Formula; Symmetry; System; Functional; Result
ZrTi2CuN; P4/mmm; -; HSE06; "density of states within about 0.4 eV of the Fermi level 0.466 states/eV per atom; highest zone-centre vibration of the computed cell 684.0 cm⁻¹"
BaCu2GeS3Se; P1; +2% equibiaxial strain in (100), other strain components zero; r2SCAN; "mean distance to the nearest neighbour 2.405 Å; shortest distance from S to its first shell of neighbours 2.245 Å; longest distance from S to its first shell of neighbours 2.474 Å"